Cu3ScO6 (space group C2/m, #12) by DFT (r2SCAN) => formation energy -1.3 eV per atom